First-principles data

LaNb3O9 (Pmma)
functional: DFT (PBEsol)
calculated bandgap energy: 1.78 eV
experimental value: LaNb3O9 (perovskite): band gap 3.22 eV

ISb5Zn4 (I-4)
functional: r²SCAN+rVV10
shear modulus: 22 GPa
Young's modulus E: 57 GPa

NaTe6Tl9 (I4/m), hydrogen interstitial (H_{i})
functional: DFT (r2SCAN)
change in total cell magnetisation on addition of one hydrogen atom: 0.00 μB

PbLa8Ta3O21 (C2/m)
functional: r²SCANh
ΔEf: -3.44 eV per atom